## K3Mo2O7Br [P63/mmc]
r2SCAN results
elastic constant (C11): 40.5 GPa
elastic constant (C12): 17.5 GPa
elastic constant (C13): 18.4 GPa
elastic constant (C33): 91.0 GPa
elastic constant (C44): 10.2 GPa

## Co(NO₃)₂·2H₂O [No. 14]
r2SCAN+U+rVV10 results
elastic constant (C46): -8.0 GPa

## Ni₉VY₂ [No. 123]
r2SCAN results
elastic constant (C11): 236 GPa
elastic constant (C12): 110 GPa
elastic constant (C13): 118 GPa
elastic constant (C33): 231 GPa
elastic constant (C44): 80.8 GPa
elastic constant (C66): 88.0 GPa

## KLaTe₂ [No. 166]
r2SCAN+rVV10 results
elastic constant (C11): 56.9 GPa
elastic constant (C12): 16.1 GPa
elastic constant (C13): 18.7 GPa
elastic constant (C33): 39.5 GPa
elastic constant (C44): 20.1 GPa
elastic constant (C14): 8.4 GPa

## Cd₄SSe₃ [No. 31]
r2SCAN+rVV10 results
elastic constant (C11): 76.1 GPa
elastic constant (C12): 49.0 GPa
elastic constant (C13): 42.0 GPa
elastic constant (C22): 76.1 GPa
elastic constant (C23): 42.0 GPa
elastic constant (C33): 86.0 GPa

## S₃ScY [No. 62]
r2SCAN results
elastic constant (C11): 182 GPa
elastic constant (C12): 57.4 GPa
elastic constant (C13): 62.3 GPa
elastic constant (C22): 115 GPa
elastic constant (C23): 46.2 GPa
elastic constant (C33): 120 GPa

## RhSc₄Zn₃ [No. 47]
r2SCAN results
elastic constant (C11): 131 GPa
elastic constant (C12): 73.6 GPa
elastic constant (C13): 81.1 GPa
elastic constant (C22): 166 GPa
elastic constant (C23): 33.3 GPa
elastic constant (C33): 170 GPa

## Ba2Mg2SnSi [P4mm]
r2SCAN results
elastic constant (C11): 74.9 GPa
elastic constant (C12): 11.1 GPa
elastic constant (C13): 21.9 GPa
elastic constant (C33): 52.3 GPa
elastic constant (C44): 20.2 GPa
elastic constant (C66): 35.1 GPa